DFT results

crystal  space group  system  functional  remark  directionally averaged hole effective mass (harmonic mean) [m0]
lutetium orthoniobate  #115  under 16 GPa  mBJ  doubtful  2.679